Computed values

We ran r2SCAN+rVV10 on bismuth selenochloride (BiSeCl) in Pnma and found that its density is 6.74 g/cm³, its energy above competing phases is -34 meV/atom and its cohesive energy is 3.01 eV/atom.
When TiIrP in F-43m is calculated with DFT-r2SCAN, the electronic permittivity is 15.80, the lowest optical vibration at Γ is 253 cm⁻¹ and the highest vibration at Γ, with the longitudinal shift is 317 cm⁻¹.
We ran DFT-r2SCAN on Sr4InGe3 in Pmm2 and found that its volume is 30.7 Å³ per atom.
We ran DFT-r2SCAN on Cs2OsWO8 in I-42m and found that its electronic permittivity is 3.05, its lowest optical vibration at Γ is -71 cm⁻¹ and its highest vibration at Γ, with the longitudinal shift is 1007 cm⁻¹.